First-principles data

| Crystal | Space group | Functional | Result |
|---|---|---|---|
| monoclinic InCmBr6 | C2, No. 5 | r2SCAN+rVV10 | nearest neighbours (In–Br) 2.69 Å; nearest neighbours (Cm–Br) 2.86 Å |
| orthorhombic ErFe5P3 | Pnma, No. 62 | r²SCAN | states at the Fermi level 0.46 per eV per atom |